* loss of one H atom from adsorbed CH₃CH₂C(O)CHCCHC to the Ru(0001) surface, leaving CH₃CHC(O)CHCCHC* and H*: harmonic transition-state theory on r2SCAN+rVV10//rev-vdW-DF2 (remark: the same calculation in rev-vdW-DF2 missed its lab check on barriers) log10 of the rate constant of the forward reaction in s⁻¹ at 200 °C 10.2, log10 of the rate constant of the forward reaction in s⁻¹ at 300 °C 10.7, log10 of the rate constant of the forward reaction in s⁻¹ at 400 °C 11.1, 300 °C reverse rate constant per site at unit coverages, log10(k/s⁻¹) 7.4
* reaction Ir(MeCp)(chd)* → Ir(cyclo[C(CH2)CHCHCHCH])(chd)* + H* on Ir(111) precovered with 5.6 NH per nm², 1.61 nm² cell, chd: 1,3-cyclohexadiene: harmonic transition-state theory on optB88-vdW//rev-vdW-DF2 (remark: the same calculation in rev-vdW-DF2 missed its lab check on clean surfaces' barriers; the layer has a lower arrangement that the search missed; the barrier may be too high, as the path starts above the reactants' lowest state; the search may have missed a lower arrangement of the layer; may be too fast, as any rise to the separated fragments isn't counted) log10 of the rate constant of the forward reaction in s⁻¹ at 200 °C -0.9, log10 of the rate constant of the forward reaction in s⁻¹ at 300 °C 1.5, log10 of the rate constant of the forward reaction in s⁻¹ at 400 °C 3.1, log10(sr) at 300 °C, with sr the reactive sticking coefficient without blocking by the layer -6.4
* Mo(CO)₂(NO)* dissociation into Mo(CO)₂* and NO* on Mo(321): harmonic transition-state theory on r2SCAN+rVV10//rev-vdW-DF2 (remark: the same calculation in rev-vdW-DF2 missed its lab check on barriers; the saddle has no imaginary mode on a rigid slab) log10 of the rate constant of the forward reaction in s⁻¹ at 200 °C 5.3, log10 of the rate constant of the forward reaction in s⁻¹ at 300 °C 6.6, log10 of the rate constant of the forward reaction in s⁻¹ at 400 °C 7.6, 300 °C reverse rate constant per site at unit coverages, log10(k/s⁻¹) 6.9
* the reaction SiH2I2* → SiHI2* + H* on Si-terminated CoSi2(111): harmonic transition-state theory on rev-vdW-DF2 (remark: this method missed its lab check on barriers; the saddle is mainly another motion than the bond's breaking) log10 of the rate constant of the forward reaction in s⁻¹ at 200 °C 9.1, log10 of the rate constant of the forward reaction in s⁻¹ at 300 °C 9.6, log10 of the rate constant of the forward reaction in s⁻¹ at 400 °C 10.0, 300 °C reverse rate constant per site at unit coverages, log10(k/s⁻¹) -0.5, log10 γ at 300 °C, γ = reaction probability per gas-surface collision -2.9
* SiBrCl₂_ad → SiCl₂_ad + Br_ad on TiSi₂(021) (C49 phase, Si termination, axes b > c > a): harmonic transition-state theory on rev-vdW-DF2 (remark: this method missed its lab check on barriers) log10 of the rate constant of the forward reaction in s⁻¹ at 200 °C 8.4, log10 of the rate constant of the forward reaction in s⁻¹ at 300 °C 9.2, log10 of the rate constant of the forward reaction in s⁻¹ at 400 °C 9.8, 300 °C reverse rate constant per site at unit coverages, log10(k/s⁻¹) 3.0
* loss of one H atom from adsorbed C₂H₄ to the Rh(111) surface, leaving CH₂CH* and H*: harmonic transition-state theory on r2SCAN+rVV10//rev-vdW-DF2 (remark: the same calculation in rev-vdW-DF2 missed its lab check on barriers; the slab's lower magnetic state isn't used) log10 of the rate constant of the forward reaction in s⁻¹ at 200 °C 9.0, log10 of the rate constant of the forward reaction in s⁻¹ at 300 °C 9.6, log10 of the rate constant of the forward reaction in s⁻¹ at 400 °C 10.0, 300 °C reverse rate constant per site at unit coverages, log10(k/s⁻¹) 7.3, log10 γ at 300 °C, γ = reaction probability per gas-surface collision 0.0
* F atom transfer from adsorbed SiFI₃ to the Si-terminated (112) surface of tetragonal MoSi₂, leaving SiI₃*: harmonic transition-state theory on r2SCAN+rVV10//rev-vdW-DF2 (remark: the same calculation in rev-vdW-DF2 missed its lab check on barriers; an adsorbate has partly split; the path may rise further; a lower path, on which other bonds change too, may exist; the barrier may be far too high, as the path may not begin at the reactant's lowest pose; only an estimate, as no saddle converged) log10 of the rate constant of the forward reaction in s⁻¹ at 200 °C -9.0, log10 of the rate constant of the forward reaction in s⁻¹ at 300 °C -5.5, log10 of the rate constant of the forward reaction in s⁻¹ at 400 °C -3.0
* loss of one H atom from adsorbed CH₃CH₂OH to the W(110) surface, leaving CH₃CHOH* and H*: harmonic transition-state theory on RPBE//rev-vdW-DF2 log10 of the rate constant of the forward reaction in s⁻¹ at 200 °C 4.5, log10 of the rate constant of the forward reaction in s⁻¹ at 300 °C 5.9, log10 of the rate constant of the forward reaction in s⁻¹ at 400 °C 6.8, 300 °C reverse rate constant per site at unit coverages, log10(k/s⁻¹) 3.6, log10 γ at 300 °C, γ = reaction probability per gas-surface collision -8.6